First-principles data

Na9Ga4 [Cmcm] (at 3 GPa) was studied in PBEsol, where its average volume per atom equals 22.5 Å³/atom.

Ta2Se5 [#25] was studied in SevenNet-0 (machine-learned potential), where its average volume per atom equals 26.7 Å³/atom.